First-principles data

Q: What does r²SCAN+rVV10 with HSE06 band edges give for Hg vacancy in MgHg4Se5 in I-4m2 (site 4e at 0 0 0.2, in the growth that favours it most) (remark: further charges may be stable)?
A: The charge-state +4 formation energy (EF at the VB maximum) is 0.35 eV, the charge-state +2 formation energy (EF at the VB maximum) is 0.73 eV, the charge-state 0 formation energy (EF at the VB maximum) is 1.37 eV and the charge-state -2 formation energy (EF at the VB maximum) is 1.86 eV.